DFT results

SnSi6C (Cm) by r²SCAN => V/N 19 A^3/atom
Cu₂ZnGeSeSTe₂ (Cm, #8) by r2SCAN+D3(BJ)-ATM => calculated energy band gap 0.0 eV
BaSnN₂ (I4̄2d, #122) by r²SCAN => unit-cell edge length a 6.135 Å, c lattice constant 7.884 Å, D_calc 6.359 g/cm3, mean nearest-neighbor separation 2.249 Å, mean separation ⟨d⟩ between barium and its 4 closest neighbors 2.753 Å
ZrTi₂NbN₄ (P4/mmm, #123) by GGA-PBEsol => electronic density of states near the Fermi level (within about 0.2 eV) 0.403 states/eV per atom, G_H 174.9 GPa, polycrystalline Young's modulus (Hill) 437.4 GPa, C11 518.9 GPa, C12 253.7 GPa, C13 113.8 GPa
RbMg₄P₂As (P4/mmm, #123) by r2SCAN+D3(BJ) => formation enthalpy -0.8 eV atom⁻¹
Zr₃Au₂In (P4/mmm, #123) by DFT-LDA => calculated energy band gap 0.0 eV
SnTiO₃ (R3̄m, #166), at the lattice parameters of ZnTiO₃ by OFR2 (remark: doubtful: a control may not isolate what it is meant to, or may not be quite as described) => calculated lowest direct band-gap energy E_dir 0.720 eV
Ta₂Si₃C₄Ge (I4̄m2, #119), -4.5% isotropic strain within the (110) plane by MS-PBEl (remark: doubtful) => strain energy E_s 41.29 meV/atom
YIrP₂ (I4̄m2, #119) by optB88-vdW => V/N 18 A^3/atom
Ca2O2Cl3 (C2/m) by GGA-PBEsol => bulk elastic modulus 18 GPa
stannite Cu₂HgGeS₄, +1% isotropic strain within the (110) plane by r²SCAN => perpendicular strain ε_⊥ along the (110) normal -0.788 %
calcium metatantalate (P4/mmm, #123), at the lattice parameters of SrTa₂O₆ by mBEEF => calculated lowest direct band-gap energy E_dir 3.092 eV